| crystal | space group | system | method | result |
|---|---|---|---|---|
| GeIrO4 | P21/c | - | HSE06 | calculated least direct gap 1.61 eV; density 9.16 g/cm³ |
| monoclinic Cu2(O2)(SeO4) | P2/c | - | r2SCAN+rVV10 | largest atomic moment 0.57 μB; magnetisation 0.00 T; lead of parallel spins over the best other order -71 meV per magnetic atom |
| monoclinic lead tin oxide (Pb5SnO8) | P2/m | - | r2SCAN+rVV10 | energy of formation -1.35 eV/atom |
| orthorhombic VPd2 intermetallic | Immm | - | r²SCAN | energy of formation -0.31 eV/atom |
| monoclinic BiMg2Se3F | P21/c | - | r2SCAN+rVV10 | net moment 0.00 μB/atom |
| In5As11O24 | C2 | - | HSE06 | calculated band gap 4.26 eV |
| tetragonal tungsten gallium silicide (WGaSi) | P4/nmm | - | r²SCAN | largest atomic moment 0.32 μB; magnetisation 0.00 T; size of the spin polarisation at Fermi level 0.00 %; lead of parallel spins over the best other order -15 meV per magnetic atom |
| monoclinic manganese iron oxide (MnFeO2) | C2/m | - | r2SCAN+U | net moment 0.00 μB/atom |
| hexagonal Cu2Ga intermetallic | P63/mmc | ISPIN = 1 | r²SCAN | calculated band gap 0.00 eV |
| hexagonal cesium lithium magnesium chloride (CsLiMgCl4) | P63 | - | HSE06 | calculated least direct gap 6.62 eV |
| YSn2O3F | Imm2 | - | r2SCAN+rVV10 | volume 15.5 Å³/atom |
| Y3HfN4 | Cmmm | - | r²SCAN | volume 13.7 Å³/atom |
| orthorhombic nickel hafnium oxide (Ni2HfO5) | Pbam | - | r2SCAN+U | largest atomic moment 1.60 μB; magnetisation 0.00 T; lead of parallel spins over the best other order -1 meV per magnetic atom |
| Sr2OTe | P4/nmm | - | r²SCAN | volume 27.2 Å³/atom |
| triclinic MgSb2SiTe6 | P-1 | ISPIN = 1 | r2SCAN+rVV10 | density 5.30 g/cm³; cohesive energy 2.99 eV/atom |
| orthorhombic yttrium aluminum tin oxide (YAlSnO5) | Pbam | - | r2SCAN+rVV10 | energy of formation -2.97 eV/atom |
| GaHf3N5 | C2/m | - | r²SCAN | density 9.87 g/cm³; energy above competing phases 30 meV/atom; cohesive energy 6.67 eV/atom |
| hexagonal bismuth vanadium oxide (BiV3O6) | P63/mcm | - | r2SCAN+U+rVV10 | density 6.53 g/cm³; energy above competing phases 218 meV/atom |
| orthorhombic VCo3Be2 intermetallic | Pmma | - | r²SCAN | net moment 0.00 μB/atom |
| NaNiF3 | Cmcm | - | HSE06 | calculated band gap 6.30 eV |
| tetragonal MgMnIr intermetallic | P4/nmm | - | r²SCAN | density 9.72 g/cm³; energy above competing phases 77 meV/atom; cohesive energy 4.37 eV/atom; states at Fermi level 0.33 per eV per atom |
| trigonal cadmium scandium oxide (Cd2Sc2O5) | P-3m1 | - | r²SCAN | net moment 0.00 μB/atom |
| La2Fe2GaGe2Si | P1 | - | r²SCAN | density 6.63 g/cm³; energy above competing phases 58 meV/atom; cohesive energy 4.65 eV/atom; states at Fermi level 0.36 per eV per atom |
| monoclinic neodymium iron carbide (NdFeC2) | Cc | - | r²SCAN | shear modulus 93 GPa; Young's modulus 231 GPa |